Calculated properties

Y3MgPd8 [R3m]; r²SCAN; field gradient Vzz (Mg): -0.25 ×10²¹ V/m²; field gradient's asymmetry (Mg): 0.00; quadrupole coupling size (Mg): 1.18 MHz; highest NQR line (Mg): 0.355 MHz
RbIrO4 [C2/c]; r²SCAN; field gradient Vzz (Rb): 3.32 ×10²¹ V/m²; field gradient's asymmetry (Rb): 0.30; quadrupole coupling size (Rb): 10.7 MHz; highest NQR line (Rb): 5.44 MHz
C16H24Cl4N2Pd [C2]; r2SCAN+rVV10; field gradient Vzz (N): 1.91 ×10²¹ V/m²; field gradient's asymmetry (N): 0.10; quadrupole coupling size (N): 0.946 MHz; highest NQR line (N): 0.732 MHz
C24H24I2S2Si2 [P-1]; r2SCAN+rVV10; field gradient Vzz (I): 109 ×10²¹ V/m²; field gradient's asymmetry (I): 0.08; quadrupole coupling size (I): 1809 MHz; highest NQR line (I): 542 MHz